DFT results

Formula  Symmetry  Method  Result
Rb2LiZnF6  R-3m  DFT-r2SCAN  ⟨q_Bader⟩(Rb) 0.91 e; ⟨q_Bader⟩(Li) 0.92 e; ⟨q_Bader⟩(Zn) 1.69 e; ⟨q_Bader⟩(F) -0.74 e
BaIr2Zn  R3m  DFT-r2SCAN  ⟨q_Bader⟩(Ba) 1.31 e; ⟨q_Bader⟩(Ir) -0.77 e; ⟨q_Bader⟩(Zn) 0.22 e
Sc2Mn12Si7  P-6  DFT-r2SCAN  ⟨q_Bader⟩(Sc) 1.59 e; ⟨q_Bader⟩(Mn) 0.30 e; ⟨q_Bader⟩(Si) -0.97 e
TiNbGe  P-62m  DFT-r2SCAN  ⟨q_Bader⟩(Ti) 1.15 e; ⟨q_Bader⟩(Nb) 0.54 e; ⟨q_Bader⟩(Ge) -1.69 e